Within HSE06, (SeF6)11(TeF6) (space group P-3, trigonal) is found to have a theoretical band gap with spin-orbit coupling of 6.49 eV.
La15Mo8SbO48 (space group Cm) was studied in HSEsol, where its theoretical band gap with spin-orbit coupling equals 3.86 eV, its density equals 5.55 g/cm³ and its energy above competing phases equals 83 meV/atom.